DFT results

DFT (PBEsol) run on VCrW6 (Pmmm), 1 + 1 superlattice finished: calculated bandgap = 0.00 eV
EV93 run on tetragonal Ag8InSbBi2 (P-4m2, tetragonal), 1 + 1 superlattice finished: near-Fermi-level density of states (DOS, window half-width ≈ 0.4 eV) = 0.360 states/eV per atom
r2SCAN meta-GGA run on rhombohedral Sb3S2 (R-3m, rhombohedral) finished: calculated bandgap = 0.00 eV
DFT (PBEsol) run on orthorhombic Mn5Fe (Cmmm, orthorhombic) (remark: doubtful) finished: near-Fermi-level density of states (DOS, window half-width ≈ 0.4 eV) = 1.201 states/eV per atom, spin polarization ratio near the Fermi energy = -5.01 %, Hill shear modulus = 127.2 GPa, VRH-averaged elastic modulus E = 314.7 GPa, maximum phonon frequency at Γ (simulation cell) = 301.5 cm-1, highest spin magnetic moment among all atomic sites = 1.507 μ_B
r2SCAN meta-GGA run on NbNiGe (Pnma) finished: a-axis length = 6.295 angstrom, cell parameter along the b axis = 3.755 angstrom, lattice parameter c = 7.168 angstrom, theoretical density = 8.792 g/cm^3, avg. NN distance rNN = 2.447 angstrom, average bond length from Ni to its 4 closest atoms = 2.359 angstrom
SOGGA11 run on tetragonal Pd2AgHg (P4/mmm, tetragonal) finished: near-Fermi-level density of states (DOS, window half-width ≈ 0.4 eV) = 0.280 states/eV per atom
r2SCAN meta-GGA run on zircon LuVO4 (remark: doubtful) finished: hole effective mass (harmonic mean over directions) = 6.463 m_0
HSE06 hybrid DFT run on orthorhombic ScCoBC (Pmm2, orthorhombic), 1 + 1 superlattice finished: Debye temperature from elastic constants = 479.3 K
TPSS run on tetragonal ordered Mo0.5W0.5 (P4/nmm, tetragonal), 2 + 2 superlattice finished: near-Fermi-level density of states (DOS, window half-width ≈ 0.4 eV) = 0.580 states/eV per atom
DFT (PBEsol) run on cubic Cu3FeS4 (P-43m, cubic) finished: theoretical density = 4.282 g/cm^3, avg. NN distance rNN = 2.224 angstrom, a-axis length = 5.257 angstrom, average bond length from S to its 4 closest atoms = 2.242 angstrom [expt.: Cu3FeS4 (idaite): density 4.2 g/cm³ (specific gravity)]
DFT (PBEsol) run on orthorhombic ordered TaAs0.5P0.5 (Imm2, orthorhombic), 1 + 1 superlattice finished: formation energy from the elements = -0.80 eV atom⁻¹
DFT (PBEsol) run on CoNiSi2 (P21/m), 2 + 2 superlattice finished: volume per atom = 11.1 Å^3/atom
PET-OMat-S (machine-learned potential) run on hexagonal MgPtAl (P6_3/mmc, hexagonal) finished: K0 = 106 GPa
HISS run on monoclinic WBC (P2/m, monoclinic), 1 + 1 superlattice finished: volume per atom = 8.8 Å^3/atom
DFT-LDA run on cubic Co2GaGe (Fm-3m, cubic) finished: near-Fermi-level density of states (DOS, window half-width ≈ 0.4 eV) = 0.634 states/eV per atom, spin polarization ratio near the Fermi energy = 0.88 %, highest spin magnetic moment among all atomic sites = 0.573 μ_B
HSE06 hybrid DFT run on trigonal Mg4ZnHgAs4 (P3m1, trigonal), 2 + 2 superlattice finished: theoretical density = 5.272 g/cm^3, avg. NN distance rNN = 2.668 angstrom, a-axis length = 4.214 angstrom, lattice parameter c = 27.16 angstrom, average bond length from Zn to its 7 closest atoms = 2.782 angstrom, average bond length from Hg to its 7 closest atoms = 2.834 angstrom